Simulation summary

When LaSc2Cu (No. 99) is calculated with WC, the volume per atom is 23.0 Å3/atom.